Simulation summary

RPBE + transition-state theory with r2SCAN vibrations gives the Al adatom on Al-terminated θ-CuAl2(001) (without reconstruction, thermodynamically most stable termination) (remark: the same calculation in r2SCAN missed its lab check on pure metals' adatoms) a log10 of the defect's own diffusion coefficient in cm²/s at 300 °C of -5.1, a log10 of the surface mass-transport diffusivity δD in cm³/s at 100 °C (stoichiometric crystal) of -19.7, a log10 of the surface mass-transport diffusivity δD in cm³/s at 300 °C (stoichiometric crystal) of -15.9 and a log10 of the surface mass-transport diffusivity δD in cm³/s at 400 °C (stoichiometric crystal) of -14.9.